Computed values

- Rb4KBaMg8Ga8(NO)F48·2H2O (P1): DFT-r2SCAN ΔE_f -3.05 eV/atom
- MoB2O6 (P1): DFT-r2SCAN calculated density 3.08 g/cm3, formation energy ΔE_cp relative to the most competing phases 52 meV/atom, atomisation energy per atom 6.18 eV/atom
- ordered Sn0.5Ge0.5As (I-42d): DFT-r2SCAN magnetic moment per atom 0.00 μB per atom
- CuVF3 (F-43m): r2SCAN+U maximum on-site magnetic moment 1.90 Bohr magnetons, volume magnetization μ_0M 0.41 T, magnitude of the spin polarisation P at the Fermi energy 100 %, energy of the lowest non-ferromagnetic order relative to the ferromagnetic state 7 meV per magnetic atom
- Cu3NiO4 (P-1): r2SCAN+U maximum on-site magnetic moment 1.66 Bohr magnetons, volume magnetization μ_0M 0.05 T
- CoNiIr2 (I-4m2), double counting: fixed, bands: pbesol, kelvin: 600: PBEsol+DMFT at 600 K with a fixed double counting, paramagnetic DMFT bandgap E_g in the PM phase 0.0 eV, m*/m_band (DMFT) 1.42, DMFT-calculated electronic heat capacity coefficient per f.u. 15.0 mJ/(mol K²), largest long-time local moment (z component, paramagnetic DMFT) 0.43 Bohr magnetons, largest instantaneous local magnetic moment along one axis from DMFT 1.55 Bohr magnetons
- V3SnC (Pm-3m), (211) slab: DFT-r2SCAN surface energy 2.12 J m⁻²
- Ag2TeO3 (P21/c): r2SCANh theoretical bandgap 2.94 eV
- ZnMnCrTe3 (P1): r2SCAN+rVV10 calculated density 6.17 g/cm3, formation energy ΔE_cp relative to the most competing phases 124 meV/atom, atomisation energy per atom 3.11 eV/atom
- LiFeSe2 (Pna21): r2SCAN+rVV10 bulk modulus K 39 GPa
- Bi2Se3 (C2/m): G0W0 with spin-orbit coupling theoretical bandgap 0.74 eV; vs measured: Bi2Se3 (tetradymite, R-3m): band gap = 0.27 eV (298 K)
- Co4Rh4IrBe3 (P4/mmm), double counting: fixed, bands: r2scan, kelvin: 600: r2SCAN+DMFT at 600 K with a fixed double counting, paramagnetic DMFT bandgap E_g in the PM phase 0.0 eV, largest long-time local moment (z component, paramagnetic DMFT) 1.09 Bohr magnetons, largest instantaneous local magnetic moment along one axis from DMFT 1.73 Bohr magnetons